{"formula": "In2MnSnTe4", "sg": "I-42m", "xc": "PBE", "net spin moment [μ_B/atom]": 0.00}
{"formula": "TaCo2P", "sg": "I41/amd", "xc": "PBE", "net spin moment [μ_B/atom]": 0.00}
{"formula": "VGaO2F2", "sg": "C2/c", "xc": "PBE+U", "net spin moment [μ_B/atom]": 0.33}
{"formula": "Sr2LaRuO6", "sg": "R-3", "xc": "PW91", "remark": "not the ground state", "net spin moment [μ_B/atom]": 0.30}
{"formula": "PdReSe4", "sg": "P3m1", "case": "at 0.5 gigapascals", "xc": "PBE", "net spin moment [μ_B/atom]": 0.00}
{"formula": "Ni2Ge", "sg": "P63/mmc", "case": "lattice fixed to that of Ni2Si", "xc": "PBEsol", "net spin moment [μ_B/atom]": 0.00}
{"formula": "CoCr2VO6", "sg": "C2", "xc": "r2SCAN", "net spin moment [μ_B/atom]": 0.00}
{"formula": "Fe5Co2MnNi2", "sg": "P4/mmm", "xc": "r2SCAN", "net spin moment [μ_B/atom]": 2.31}